gaseous Cr(PF3)⁻, sextet, anion of: (trifluorophosphine)chromium; PBE0-D3(BJ)//ωB97X-D3(BJ); electronic energy of the octet relative to the sextet 0.22 eV